DFT results

Crystal	Symmetry	Case	Functional	Remark	Result	observed
Zr2TiN3	#71	-	DFT (LDA)	doubtful: it includes the strain energy of another functional's geometry	ΔHf -2.13 eV/atom	-
tetragonal BaFe2As2	I4/mmm	(101) surface, 3.8 Å film	DFT (PBE)	doubtful	DOS within ~0.2 eV of EF 0.978 states/eV per atom	-
CoNiAg2Cu4	Pm	-	EAM (force field)	-	volume per atom 13.3 Å³/atom	-
zinc blende indium(III) antimonide	#216	(110) slab, 4.7-Å-thick slab	DFT (PBEsol)	-	calculated direct band gap 1.422 eV	bulk InSb (F-43m): band gap = 0.17 eV (298 K, direct)
Rh2O3(II)-type aluminum oxide	-	-	DFT (LDA)	doubtful: it includes the strain energy of another functional's geometry	ΔHf -3.29 eV/atom	Al2O3 (corundum, R-3c): formation enthalpy = -1675 kJ/mol (298 K)
MgZnW2O8	P2	Nb substituting for W (site 2 of 2), 1 in 4	DFT (PBE)	-	length of lattice vector a 4.738 Å; lattice parameter b 5.807 Å; lattice constant c 5.000 Å; average distance from the dopant site to its 6 nearest neighbors 2.029 Å; atomic volume change ΔΩ/Ω0 0.828 %	-
AuAg	#187	-	DFT (PBE)	-	volume per atom 18.0 Å³/atom	-
InBAl2Sb4	#25	neutral vacant antimony site (Va_Sb) (next to 2 Al and 2 B), cell size N_atoms = 32	revPBE+D3(BJ)	-	DOS within ~0.4 eV of EF 0.161 states/eV per atom	-
ordered Sc0.5In0.5N	#123	selenium incorporated on the nitrogen sublattice (Se_N) (next to 2 In and 4 Sc), 1 of 16 replaced	MACE-MPA-0 (machine-learned potential)	-	ΔE_sub 1.96 eV	-
magnesium silicon nitride	#156	(11-20) slab, 6.2-Å-thick slab	PBE0@PBE	-	valence band maximum below the vacuum level 6.28 eV	-
Zr3MoC4	#12	(010) slab, 4.9-Å-thick slab	PET-OMAD-S (machine-learned potential)	-	surface energy γ 3.24 J/m2	-
güggenite (MgCu2O3)	-	(100) slab, 8.1-Å-thick slab	PW91	doubtful: it includes the strain energy of another functional's geometry	surface energy γ 0.93 J/m2	-
brucite-type H2NiO2	-	ultrathin sheet, 4 monolayers	HSE03	-	electron affinity χ 1.22 eV	-
NiAl3	Pnma	(010) surface, 11.1 Å film	DFT (PBE)	-	vacuum work function 3.86 eV	-
MgCd3SnSiO8	#160	-	PW91	-	calculated VBM–CBM gap 0.93 eV	-
Cr5Te8	#164	-	PW91	-	DOS within ~0.4 eV of EF 0.432 states/eV per atom; degree of spin polarisation around EF 66.01 %; maximum local spin moment 2.922 μB	-
NiAs-type chromium monotelluride	#194	-	WC	-	magnetization M 1.96 μ_B/atom	saturation moment per atom = 1.25 μB (0 K)
HfSnGe2O8	C222	neutral Sn-on-Ge antisite, 36-atom cell, from the pure elements	DFT (PBE)	-	defect formation enthalpy ΔHf -0.12 eV	-
Pt4S3Se4Te	Pm	sheet, 1 layer	PBE+D3(BJ)	doubtful	valence band maximum below the vacuum level 4.68 eV	-
Hf2Zr2C3N	#160	neutral vacant carbon site (Va_C) (next to 3 Hf and 3 Zr), cell size N_atoms = 32	DFT (r2SCAN)	-	mean outward NN displacement Δr around the defect 0.071 Å; largest displacement magnitude among host-lattice atoms 0.075 Å	-
Zn2Cd2S3Se	#38	-	RPBE	doubtful: it includes the strain energy of another functional's geometry	E_mix (ref. Zn4S3Se and Cd4S3Se, both Amm2) 16.06 meV/atom	-
ordered In0.5Al0.5N	#156	(11-20) slab, 8.3-Å-thick slab	HSE06@PBE	-	calculated VBM–CBM gap 1.98 eV	In0.5Al0.5N (alloy, wurtzite, P63mc): optical gap = 2.56 eV (film, sputtered on sapphire, degenerate n-type 10^20-10^21 cm-3, Burstein-Moss shifted)
ZrTa2C3	P-3m1	neutral H interstitial, 36-atom cell, from the pure elements	PET-MAD-S 1.6 (machine-learned potential)	-	defect formation enthalpy ΔHf 0.90 eV	-
ordered Sr0.5Ca0.5	#221	-	PET-OMAD-S (machine-learned potential)	-	volume per atom 45.5 Å³/atom	-